{"compound": "amorphous In2O3", "system": "O atom (bonded to 3 In; 3.86 Å from the defect) at interstitial H (charge +1; as a hydroxyl; nearest metals In at 2.7 Å, In at 2.7 Å, In at 2.8 Å, In at 3.1 Å and In at 3.3 Å)", "method": "LAK on r2SCAN geometries", "remark": "such values missed their lab check; a learned potential made the glass; includes a lasting rearrangement of the glass", "¹⁷O quadrupolar coupling constant C_Q [MHz]": 4.03}
{"compound": "diffusion of the pair of substitutional Fe and a vacancy on Ti sites along the Σ5 (310)[001] symmetric tilt grain boundary in rock-salt TiN", "method": "RPBE", "remark": "not checked against measurements", "defect segregation energy with respect to bulk TiN (negative = bound) [eV]": -1.12}
{"compound": "diamond cubic Si", "space_group": "Fd-3m", "system": "C on Si's site, charge 0, Td symmetry, local vibrational mode: the only one, 3-fold degenerate", "method": "r2SCAN", "harmonic vibrational frequency shift on substituting ¹³C for the defect's ¹²C [cm^-1]": -18.5}
{"compound": "free pair of neutral helium and copper atoms", "system": "lowest-lying state found, measured from the free-atom dissociation limit", "method": "scalar-relativistic ωB97M-V", "remark": "not checked against measurements", "interaction energy ΔE_int at 0.25 Å [eV]": 774.2, "interaction energy ΔE_int at 0.3 Å [eV]": 497.8, "interaction energy ΔE_int at 0.35 Å [eV]": 333.4, "interaction energy ΔE_int at 0.4 Å [eV]": 231.7, "interaction energy ΔE_int at 0.45 Å [eV]": 166.5, "interaction energy ΔE_int at 0.5 Å [eV]": 122.9}